Calculated properties

## Mg1 O1, hafnium on the magnesium site, charge 0, spin 1, about C2h symmetry, nucleus: Mg with 6 O at 2.10 to 2.18 Å, 2.95 Å from the atom with the most spin, mean of 2 alike
hybrid DFT (HSE06) results
remark: the isotropic part lacks core polarization
isotropic part of the ²⁵Mg hyperfine tensor: -2.54 MHz
anisotropic ²⁵Mg hyperfine coupling constant b (A∥ = a + 2b): -0.37 MHz

## HfO2 (Pca21), Mg on Hf's site next to N on O's site, charge +2, spin 1/2, on the O site with 3 Hf at a mean 2.10 Å, about C1 symmetry, nucleus: Mg with 6 O at 1.93 to 2.36 Å and 1 N at 2.29 Å, part of the defect, 2.29 Å from the atom with the most spin
r2SCAN on HSE06 geometries results
remark: the electron may be partly the host's own; the isotropic part lacks core polarization
isotropic part of the ²⁵Mg hyperfine tensor: 1.72 MHz
anisotropic ²⁵Mg hyperfine coupling constant b (A∥ = a + 2b): 0.17 MHz